Simulation summary

[DFT (r2SCAN)] 4H-silicon carbide (P63mc, hexagonal), interstitial F next to interstitial F (F_i–F_i), 4H, q = 0 (remark: such values missed their lab check): initial-state C 1s core-level binding-energy shift relative to the perfect crystal, averaged over 2 atoms 3.2 Å from the defect center = 0.24 eV, initial-state C 1s core-level binding energy shift relative to the pristine crystal for an atom 3.5 Å from the defect center = -0.04 eV, initial-state C 1s core-level binding energy shift relative to the pristine crystal for an atom 3.6 Å from the defect center = 0.17 eV
[transition-state theory on ωB97M-V//r2SCAN+rVV10] Si(110) slab with one H adsorbed on each Si atom of the top layer, butanethiol adsorbed, at a gas pressure of 10 Pa, in a 1.25 nm² simulation cell (remark: not checked against measurements): log10 of the equilibrium fractional coverage of the molecular (non-dissociated) precursor state at 250 °C, ignoring its reactions = -8.7
[scalar-relativistic MP2] an isolated pair of neutral Co and Mo atoms, lowest electronic state found, relative to the separate atoms (remark: not checked against measurements): interaction energy at a separation of 0.7 Å = 533.4 eV, interaction energy at a separation of 0.8 Å = 295.5 eV, interaction energy at a separation of 0.9 Å = 169.7 eV, interaction energy at a separation of 1 Å = 98.48 eV, interaction energy at a separation of 1.1 Å = 56.20 eV
[DFT (r2SCAN)] interstitial In atom in hydrogenated amorphous carbon (a-C:H) containing 36 at.% H, charge state +1, averaged over cells (remark: not checked against measurements; the glass is a bond-switching model): effective migration barrier over 10 Å, measured from the lowest site = 1.74 eV
[r2SCAN-D4//ωB97X-D3(BJ)] vapor-phase elimination of atomic O from BOCl to give BCl (remark: not checked against measurements): bond dissociation energy D_0 = 8.39 eV
[PBE0-D3(BJ)//ωB97X-D3(BJ)] gaseous CH2F, name: fluoromethyl radical (remark: this method's mean absolute error is over its lab check's limit): electron affinity E(optimized neutral) − E(optimized anion) = 0.01 eV
[DFT (r2SCAN)] Al substituting for Cu at the (101)[010] symmetric tilt grain boundary in θ-CuAl2, one antisite atom per 0.92 nm² (remark: not checked against measurements; a lower structure of the clean boundary exists): energy of the solute at its most stable segregation site minus that on a substitutional site in bulk CuAl2 = -0.02 eV
[r2SCAN-D4//PBE0-D3(BJ)] gas-phase reaction [AlMe2F]2 → 2 AlMe2F: dissociation enthalpy at 298 K = 189.6 kJ/mol